Ge4SeTe3 in Cm, #8, neutral Se-on-Te antisite (site 1 of 2), 24-atom host supercell
functional: r²SCAN
mean outward NN displacement Δr around the defect: -0.063 Å
maximum change in position of a host atom: 0.109 Å

RuSn in Pm-3m, #221, (110) slab, 18.1 Å slab
functional: HSE06
computed energy gap: 0.00 eV

C4Mo3N2Ta3 in P2, #3
functional: HSE06
ΔHf: -0.53 eV/atom

O6Ta3Ti in R-3, #148, neutral Ta self-interstitial, 40-atom host supercell
functional: HISS
computed largest spacing between adjacent energy levels near the Fermi level: 1.126 eV
computed energy gap between occupied and unoccupied states: 1.126 eV
net μ_spin per cell: 1 μ_B
maximum local spin moment: 0.897 μ_B

delta′-NTi2
functional: HSEsol
near-Fermi-level density of states (DOS, window half-width ≈ 0.4 eV): 0.292 states/eV per atom

Sn4Hf3ZrS12 in Pm
functional: PBEsol
atomic volume: 22.9 Å^3/atom

FeO4Rb2Tl in I-4, #82
functional: r²SCAN
remark: not the ground state
atomic volume: 18.5 Å^3/atom

BaPPd in I41md, #109
functional: MACE-MPA-0 (machine-learned potential)
ΔHf: -0.92 eV/atom

AlNi5SSe in Cmcm, #63
functional: mBEEF
remark: doubtful: it includes the strain energy of another functional's geometry
ΔHf: -0.47 eV/atom

IrSiSr in P213, #198, (001) slab, 9.7 Å slab
functional: r²SCAN
mean nearest-neighbour distance: 2.507 Å
distance between the top and bottom atomic planes of the slab: 9.074 Å
separation of the closest pair of atoms: 2.228 Å

Mo3ReS6Te2 in P1, As substituting for S (site 6 of 6), 1 in 12
functional: r2SCAN+D3(BJ)-ATM+SOC
remark: doubtful: it includes the strain energy of another functional's geometry
substitution energy: 0.79 eV

AsBa2BiHg in Cmc21, #36, (100) slab, 7.2 Å slab
functional: PET-OMat-S (machine-learned potential)
specific surface energy: 0.43 J m-2